First-principles data

α-cristobalite SiO₂(101) with 4.9 Q3 silanols (single Si-OH) per nm², reaction O-Si(OEt)3* + H2O → O-Si(OH)(OEt)2* + EtOH (co-reactant's ligand exchange; following O-H* + Si(OEt)4 → O-Si(OEt)3* + EtOH; the grafted Si is bonded to one O of the surface), A = 1.63 nm² per surface cell by HSE06-D3(BJ)//r2SCAN+rVV10 (remark: not checked against measurements) -> adsorption energy of the reactant before it reacts (negative values mean binding) -0.74 eV, E_rxn (separated products vs. separated reactants) 0.29 eV, reaction energy from separated reactants to separated products, best site found 0.12 eV, reaction energy from separated reactants to adsorbed products, before desorption 0.00 eV, energy required to desorb the gaseous product 0.29 eV
interstitial oxygen in low-density amorphous InGaZnO₄ (5.53 g/cm³), defect charge state -1, first coordination shell of O: 2 Zn at 1.93 and 1.94 Å, 1 In at 2.24 Å by r²SCAN (remark: a learned potential made the glass) -> Bader charge of that O -1.05 e